| compound | space group | case | method | distance from the O atom to its nearest neighbour, Zn (charge 0) [Å] | displacement of the O atom from the lattice site (charge 0) [Å] |
|---|---|---|---|---|---|
| Zn4SeS3 | P-43m | O on Se's site, an ordered alloy | HSE06 hybrid DFT | 2.06 | 0.01 |